HfZrN$_2$I$_2$ [Pmm2] by r2SCAN+rVV10 → first-neighbor distance r(Hf–N) 2.13 Å, first-neighbor distance r(Zr–N) 2.14 Å, first-neighbor distance r(Hf–I) 2.94 Å, first-neighbor distance r(Zr–I) 2.96 Å
NH4CmP4O12 [C2/c] by r2SCAN meta-GGA → first-neighbor distance r(N–H) 1.03 Å, first-neighbor distance r(P–O) 1.48 Å, closest curium–oxygen separation 2.41 Å